Simulation summary

TaPt14Cu [P4/mmm] | r²SCAN | enthalpy of formation -0.25 eV atom⁻¹